| Compound | Space group | Functional | NN H–O separation [Å] | NN N–H separation [Å] | NN H–C separation [Å] | NN C–O separation [Å] | NN N–C separation [Å] | Shortest C–C distance [Å] |
|---|---|---|---|---|---|---|---|---|
| triclinic C22H34MnN6O12 | No. 2 | r2SCAN+rVV10 | 0.97 | 1.02 | 1.08 | 1.24 | 1.32 | 1.37 |